r²SCAN predicts that rhombohedral intermetallic Sc2Zn16Sn (space group No. 160) has a formation energy of -0.2 eV/atom.
r²SCAN predicts that tetragonal CePS4 (space group No. 142) has a formation energy of -1.3 eV/atom.
r²SCAN predicts that CmMo2O7F (space group P2/c) has a formation energy of -2.6 eV/atom.
r²SCAN gives monoclinic intermetallic Mg3Au2Ga4 (space group No. 12) a formation energy of -0.3 eV/atom.
r2SCAN+U+rVV10 gives InSnVCl6 (space group P312) a formation energy of -1.2 eV/atom.
r2SCAN+rVV10 gives rhombohedral Sn3P4 (tin phosphide) (space group No. 166) a formation energy of 0.0 eV/atom.
r2SCAN+rVV10 gives tetragonal Tl9YTe6 (thallium yttrium telluride) (space group No. 87) a formation energy of -0.6 eV/atom.
r2SCAN+rVV10 predicts that trigonal Na2CdTeS (space group No. 156) has a formation energy of -1.0 eV/atom.
r²SCAN predicts that BaZn2Al3 (space group P6/mmm) has a formation energy of -0.2 eV/atom.
r²SCAN gives CaMg4Au5 (space group P4/mmm) a formation energy of -0.6 eV/atom.
r²SCAN gives BaMg5As4 (space group P-3m1) a formation energy of -0.9 eV/atom.
r²SCAN predicts that LaYCo2Si2 (space group P4mm) has a formation energy of -0.7 eV/atom.
r²SCAN gives tetragonal intermetallic PdPt2Ag (space group No. 123) a formation energy of 0.0 eV/atom.
r²SCAN predicts that Rb2Ni2PdS4 (space group Fmmm) has a formation energy of -0.9 eV/atom.
r²SCAN predicts that cubic intermetallic ScZrCoPt (space group No. 216) has a formation energy of -0.7 eV/atom.
r²SCAN gives tetragonal intermetallic Mg2GaBi (space group No. 123) a formation energy of -0.1 eV/atom.
r²SCAN gives CuMg2Se3 (space group P63/mcm) a formation energy of -0.9 eV/atom.
r²SCAN gives tetragonal intermetallic Ca6InGa (space group No. 139) a formation energy of -0.3 eV/atom.
r²SCAN gives orthorhombic LiCoPtS4 (lithium cobalt platinum sulfide) (space group No. 74) a formation energy of -0.7 eV/atom.
r2SCAN+rVV10 predicts that hexagonal ScH2Cl3 (space group No. 194) has a formation energy of -1.6 eV/atom.
r²SCAN gives orthorhombic SrCaSiS4 (space group No. 40) a formation energy of -1.8 eV/atom.
r2SCAN+rVV10 gives triclinic C16H11NO2 (space group No. 2) a formation energy of -0.1 eV/atom.
r²SCAN gives VRh6Zn (space group P4/mmm) a formation energy of -0.3 eV/atom.
r2SCAN+rVV10 predicts that monoclinic La4IrPtI2 (lanthanum iridium platinum iodide) (space group No. 10) has a formation energy of -1.3 eV/atom.
r²SCAN gives monoclinic intermetallic La4Pd3Au5 (space group No. 6) a formation energy of -0.9 eV/atom.
r2SCAN+rVV10 predicts that triclinic Tb10B2Br15 (space group No. 2) has a formation energy of -1.8 eV/atom.
r²SCAN gives tetragonal PuS2 (plutonium sulfide) (space group No. 129) a formation energy of -1.8 eV/atom.
r²SCAN predicts that cubic intermetallic YbNi4Au (space group No. 216) has a formation energy of -0.2 eV/atom.
r2SCAN+rVV10 predicts that orthorhombic C7H7BrOS (space group No. 19) has a formation energy of -0.1 eV/atom.
r2SCAN+rVV10 predicts that triclinic C12H14Fe2N4O4S2 (space group No. 2) has a formation energy of -0.2 eV/atom.
r²SCAN gives monoclinic SrGaIrO5 (strontium gallium iridium oxide) (space group No. 15) a formation energy of -1.9 eV/atom.
r2SCAN+rVV10 gives monoclinic Pb5SnSe6 (lead tin selenide) (space group No. 12) a formation energy of -0.6 eV/atom.